Formula, Case, Functional, Remark, "Association energy ((Ca_Hf-Ca_Hf)^{-1} from Ca_Hf^{-1} + Ca_Hf^{0}, > 0 is attractive) [eV]"
monoclinic hafnia, (Ca_Hf + Ca_Hf) complex, HSE06, the host may rearrange around Ca_Hf–Ca_Hf(-1); the host may rearrange around Ca_Hf(0), 1.13